Crystal  Symmetry  Case  Theory  Remark  Result  experiment
TlBiSeTe  R3m  (11-20) surface, 4.4 Å film  PBEsol  -  theoretical electronic band gap 1.21 eV  -
L12 AlCu3  Pm-3m  -  EAM (force field)  -  bulk modulus K 155 GPa  -
HfSSe  P3m1, trigonal  atomically thin sheet, 1 layer  r2SCAN  doubtful  E_vac − E_CBM 5.02 eV  -
rock salt SnTe (001)  -  12.6 Å film  WC  -  E_vac − E_VBM 4.06 eV  -
MgP2TiS6  C2, monoclinic  atomically thin sheet, 1 layer  PBE+rVV10L  not the ground state; doubtful: the smearing may have much effect on the result  net spin moment 0.19 Bohr magnetons per atom  -
ScCu2GaO4  P-3m1  (11-20) surface, 6.2 Å film  r2SCAN+D3(BJ)  -  E_vac − E_CBM 3.12 eV  -
MgZn2Te3 (magnesium zinc telluride)  P-4m2, tetragonal  V_Zn⁰ center (site 2 of 2), 24-atom cell, from the pure elements  PET-OMat-S (machine-learned potential)  -  E_form 2.31 eV  -
WMoS3Te  P3m1, trigonal  S_Te⁰ center, 24-atom cell, from the pure elements  optB88-vdW  -  E_form -1.96 eV  -
ZnHgB4C2Si2  Pm  -  PBEsol  doubtful: the cell and its end members may not have kept one structure  mixing enthalpy with respect to Pmn21 HgB2CSi and Pmn21 ZnB2CSi -0.271 meV atom⁻¹  -
TiWO5 (titanium tungsten oxide)  Pmn2_1, orthorhombic  (100) slab, 9.5 Å film  MACE-MPA-0 (machine-learned potential)  -  E_surf 0.61 J/m²  -
ordered HgSe0.5Te0.5 (11-20)  P3m1, trigonal  11.2 Å film  PBE  doubtful: it includes the strain energy of another functional's geometry  E_surf 0.07 J/m²  -
InGaSeTe  P3m1  sheet, 2 layers  LDA  -  theoretical minimum vertical band gap 0.491 eV  -
Li4GeS3O  Cmc2_1, orthorhombic  -  PBE  -  cell volume per atom 16.5 Å^3/atom  -
MnW3Co2Ni2 intermetallic  Fmm2, orthorhombic  -  r2SCAN  doubtful: it includes the strain energy of another functional's geometry  formation energy from the elements 0.20 eV/atom  -
Au3Ag2 intermetallic  -  (001) surface slab, about 7 Å thick ({110} on the underlying cubic axes), with Cu for the outermost Ag  PBE  -  density of states N(E) averaged over approximately EF ± 0.2 eV 0.307 states/eV per atom  -
ordered GaSb0.25As0.75  P3m1, trigonal  Ge_Ga center (site 3 of 4), 1 in 16  PBEsol0  -  theoretical electronic gap between occupied and empty levels 0.000 eV  -
Hg3ZnSeSTe2  Cm  -  Stillinger-Weber (force field)  -  bulk modulus K 54 GPa  -
Zr3PtS4Te4  Pm  neutral Zr vacancy (site 2 of 3), 24-atom cell  r2SCAN+D3(BJ)  -  average outward displacement of the defect's nearest neighbors -0.166 Å; greatest distance moved by any host atom 2.155 Å  -
Al2AsP  P-4m2  -  PET-OMat-S (machine-learned potential)  -  cell volume per atom 22.2 Å^3/atom  -
ordered GaAs0.2Sb0.8 (100)  I-4m2, tetragonal  4.3 Å film  PET-MAD-S 1.6 (machine-learned potential)  -  E_surf 0.48 J/m²  -
Cs3RbH4  Pm-3m  -  PBEsol  -  static dielectric constant 11.1  -
Cu  -  (0001) surface slab, about 8 Å thick, with Pd for the outermost Cu  PBEsol  -  density of states N(E) averaged over approximately EF ± 0.2 eV 0.414 states/eV per atom  -
RuTi intermetallic  Pm-3m, cubic  (110) slab, 8.6 Å film  PBEsol  -  WF 4.64 eV  -
SnSi2CGe2  I-4m2  (100) surface, 5.5 Å film  WC  doubtful  density of states N(E) averaged over approximately EF ± 0.2 eV 0.482 states/eV per atom  -
WSeTe  P63mc  sheet, 1 layer  HSE06@PBE  doubtful  E_vac − E_CBM 3.62 eV  -
SnSi3  P-4m2  neutral Si-on-Sn antisite, 32-atom cell  PBE  -  average outward displacement of the defect's nearest neighbors -0.180 Å; greatest distance moved by any host atom 0.180 Å  -
NbMoS4 (niobium molybdenum sulfide)  P-6m2, hexagonal  Cl_S center (next to 3 Nb), 1 in 16  PBE+D3(BJ)  -  substitution energy -0.73 eV  -
ordered Sn0.875Ge0.125  P-43m, cubic  -  GFN1-xTB (tight binding)  -  cell volume per atom 32.7 Å^3/atom  -
HfSn2S4Se2  P3m1, trigonal  Se_Sn⁰ center (next to 3 S and 3 Se), 36-atom cell, from the pure elements  PBE  doubtful: it includes the strain energy of another functional's geometry  E_form 1.42 eV  -
Zr4S4TeSe3  -  sheet  PBE  -  E_vac − E_VBM 5.39 eV  -
NaAuPb intermetallic  Fmmm, orthorhombic  (110) slab, 9.8 Å film  optB88-vdW  -  WF 3.47 eV  -
Pb3O4 (lead oxide)  P4_2/mbc, tetragonal  -  PBEsol  -  cell parameter a 8.834 Å; lattice parameter c 6.670 Å; density ρ 8.748 g/cc; average nearest-neighbor distance 2.191 Å; average distance from Pb to its 3 nearest neighbors 2.234 Å  a = 8.815, c = 6.565 Å (minium), density = 9.1 g/cm³ (minium, given as specific gravity)